(110) K3DyAs2S8 surface in C2/c, outermost layer K, subsurface As, from the bulk band edges | r2SCAN+rVV10 (remark: 4f levels left out) | electron affinity 3.74 eV
(110) AgHg2AlTe4 surface in I-42m, outermost layer Te, subsurface 2 Hg, from the bulk band edges | r2SCAN+rVV10 | electron affinity 4.76 eV
Al2AsP in P-4m2, (100) surface, ending in AlP over AlAs, from the bulk band edges | hybrid DFT (HSE06) | electron affinity 3.99 eV
(1-11) Au2SnF8 surface in P-1, outermost layer F, subsurface F and AuF, from the bulk band edges | hybrid DFT (HSE06) | electron affinity 6.55 eV
CdZn4Se4S in Imm2, (010) surface, ending in Se over Zn and CdS, from the bulk band edges | hybrid DFT (HSE06) | electron affinity 4.08 eV
(001) Rb2BeF4 surface in Pnma, outermost layer Rb, subsurface 2 F, from the bulk band edges | DFT (r2SCAN) | electron affinity -0.73 eV
(100) ZnCoCr4O8 surface in F-43m, outermost layer half a layer of Zn, subsurface 2 O, from the bulk band edges | r2SCAN+U | electron affinity 2.26 eV
(010) BaMg2Se3 surface in Immm, outermost layer BaMg2Se3, subsurface BaMg2Se3, from the bulk band edges | hybrid DFT (HSE06) | electron affinity 2.86 eV